Calculated properties

[r2SCAN+rVV10] a free-standing (101) film of 5 cation layers cut from tetragonal (P42/nmc) Hf0.5Zr0.5O2, indexed on a 3.6 × 3.6 × 5.2 Å cell, Hf and Zr in alternate planes, with 1 H2O taken up on each face per 45 Å² cell (remark: not checked against measurements; sensitive to the arrangement of H): average cation–OH bond length for OH coordinated to 2 cations on the lower-vacuum-level face = 2.23 Å, mean Bader charge on OH coordinated to 2 cations on the lower-vacuum-level side = -0.71 e
[r2SCAN+rVV10] slab model of the orthorhombic Pca21 HfO₂ (111) surface (free-standing, 5 cation layers), biaxially strained by +3%, positive and negative faces capped with OH⁻ and H⁺ respectively, 1 of each per 48 Å² cell, polar axis [001] (remark: not checked against measurements): mean length of the bonds from OH to its 2 coordinating metal ions at the positive polar termination = 2.21 Å, mean q_Bader of OH bound to 2 cations (P+ surface) = -0.68 e
[r2SCAN+rVV10] slab model of the orthorhombic Pca21 ZrO₂ (111) surface (free-standing, 5 cation layers), bulk P ∥ c, 1×2 cell, 1 × [OH⁻(ads) on the +P face, H⁺(ads) on the −P face] per 92 Å² cell (remark: not checked against measurements): mean bond distance to the cations for 2-coordinate OH on the negatively polarised face = 2.22 Å, average Bader charge of OH coordinated to 2 cations on the negatively polarized surface = -0.71 e